ruthenium monosilicide in Pm-3m, Y diffusing by the vacancy mechanism, on the Ru sublattice, in a pair with one Ru vacancy by r2SCAN → Q<sub>Bader</sub>(Y), lowest-energy state 1.38 e, magnetic moment of the yttrium atom in the minimum-energy configuration 0 Bohr magnetons, relaxation volume in the lowest-energy state 9.9 Å³, nearest yttrium-silicon separation in the lowest-energy state 2.65 Å, nearest yttrium-ruthenium separation in the lowest-energy state 2.79 Å
α-alumina, defect pair of a F dopant on an O site and an Y dopant on an Al site (FO–YAl), charge +1, atom: Y with 8 O at 2.03 to 3.06 Å and 1 F at 2.39 Å, part of the defect by r2SCAN → ground-state Bader charge of Y 2.18 e